First-principles data

- YAl3N4 in Cm, La on Al's site, an ordered alloy, on the 2a site with 4 N neighbours at a mean 1.96 Å: DD-RSH-CAM (remark: this charge state isn't settled) nearest-neighbor La-N distance (charge state -3) 2.32 angstrom, off-center displacement of La (charge state -3) 0.18 angstrom